{"compound": "BaBi2O4", "space_group": "C2/m", "system": "-1.2% biaxial strain in the (100) plane", "method": "RS-DDH", "calculated band-gap energy [eV]": 4.25}